{"compound": "Ti₃TaCo₄Ge₄", "space_group": "Pmm2, No. 25", "method": "PBEsol", "computed energy band gap [eV]": 0.00}
{"compound": "W₄Cr₃ReSn₄", "space_group": "Amm2, No. 38", "method": "PBEsol", "computed energy band gap [eV]": 0.00}